DFT results

Q: What does rev-vdW-DF2 on r²SCAN+rVV10 geometries give for one Pd atom on free-standing monolayer h-BN with a single B vacancy, at 6% biaxial tension (remark: the same calculation in r2SCAN+rVV10 missed its lab check)?
A: The binding energy at the global-minimum site with respect to the free atom, positive if bound is 6.17 eV, the energy at the penetration transition state, referenced to the free atom is -5.57 eV, the ΔE_min (ref. adatom on pristine sheet) is -4.75 eV and the transition-state energy for passing through the sheet, relative to an adatom on the pristine sheet is -4.15 eV.